Calculations on Zr$_{4}$PdAl (I422, No. 97) with r2SCAN yield an interband ε2 (3 eV) of 12 and an interband ε2 (5 eV) of 8.5.